Task: estimate the r2SCAN+rVV10 result for rhombohedral Ti2AsSe2 [R-3m, rhombohedral].
Answer: average imaginary part of the interband relative permittivity (800–2500 nm) 19

Q: What does DFT (r2SCAN) give for tetragonal HfPt9In2 [P4/mmm, tetragonal]?
A: The average imaginary part of the interband relative permittivity (800–2500 nm) is 30.

Q: What does DFT (r2SCAN) give for tetragonal Nb4NiP [P4/mcc, tetragonal]?
A: The average imaginary part of the interband relative permittivity (800–2500 nm) is 51.

Q: What does DFT (r2SCAN) give for hexagonal ZrZn5 [P6/mmm, hexagonal]?
A: The average imaginary part of the interband relative permittivity (800–2500 nm) is 31.

Q: What does DFT (r2SCAN) give for Nb5Ga2Ge [I4/mcm]?
A: The average imaginary part of the interband relative permittivity (800–2500 nm) is 40.

Q: What does DFT (r2SCAN) give for tetragonal Sr2Pt4CuP3 [P-4m2, tetragonal]?
A: The average imaginary part of the interband relative permittivity (800–2500 nm) is 18.

Task: estimate the DFT (r2SCAN) result for Y3PdIn3Si2 [P-62m].
Answer: average imaginary part of the interband relative permittivity (800–2500 nm) 20

Task: estimate the DFT (r2SCAN) result for hexagonal SrRh6Si4 [P-6m2, hexagonal].
Answer: average imaginary part of the interband relative permittivity (800–2500 nm) 30

Q: What does DFT (r2SCAN) give for tetragonal Y5Zn4Ga [P4/mmm, tetragonal]?
A: The average imaginary part of the interband relative permittivity (800–2500 nm) is 16.

Task: estimate the r2SCAN+rVV10 result for tetragonal BaAg2InTe4 [I-42m, tetragonal].
Answer: average imaginary part of the interband relative permittivity (800–2500 nm) 2.6

Task: estimate the DFT (r2SCAN) result for ScIrGe [P-62m].
Answer: average imaginary part of the interband relative permittivity (800–2500 nm) 19

Q: What does DFT (r2SCAN) give for Rh4Ge3P [Pm]?
A: The average imaginary part of the interband relative permittivity (800–2500 nm) is 9.9.

Task: estimate the DFT (r2SCAN) result for tetragonal LaCuSi [I41md, tetragonal].
Answer: average imaginary part of the interband relative permittivity (800–2500 nm) 31

Task: estimate the r2SCAN+rVV10 result for trigonal La2Ir [P-3m1, trigonal].
Answer: average imaginary part of the interband relative permittivity (800–2500 nm) 29

Task: estimate the DFT (r2SCAN) result for monoclinic CuPtSe4 [P2/m, monoclinic].
Answer: average imaginary part of the interband relative permittivity (800–2500 nm) 19

Q: What does DFT (r2SCAN) give for orthorhombic La2ScRhPd2Sn3 [Amm2, orthorhombic]?
A: The average imaginary part of the interband relative permittivity (800–2500 nm) is 22.

Q: What does DFT (r2SCAN) give for trigonal Sc2PtAuGe2 [P3m1, trigonal]?
A: The average imaginary part of the interband relative permittivity (800–2500 nm) is 13.

Task: estimate the DFT (r2SCAN) result for cubic Y6ScS8 [Fm-3m, cubic].
Answer: average imaginary part of the interband relative permittivity (800–2500 nm) 5.8

Task: estimate the DFT (r2SCAN) result for monoclinic La2NiSi2 [C2/m, monoclinic].
Answer: average imaginary part of the interband relative permittivity (800–2500 nm) 27

Q: What does DFT (r2SCAN) give for orthorhombic La2NiIr [Amm2, orthorhombic]?
A: The average imaginary part of the interband relative permittivity (800–2500 nm) is 25.

Task: estimate the DFT (r2SCAN) result for orthorhombic Mg2Rh2B [Cmmm, orthorhombic].
Answer: average imaginary part of the interband relative permittivity (800–2500 nm) 22

Task: estimate the r2SCAN+rVV10 result for monoclinic CoPtS4 [P2/m, monoclinic].
Answer: average imaginary part of the interband relative permittivity (800–2500 nm) 17

Q: What does DFT (r2SCAN) give for tetragonal TaV2Ga [P4/mmm, tetragonal]?
A: The average imaginary part of the interband relative permittivity (800–2500 nm) is 29.

Q: What does DFT (r2SCAN) give for tetragonal La2MgAlN [P4/mmm, tetragonal]?
A: The average imaginary part of the interband relative permittivity (800–2500 nm) is 25.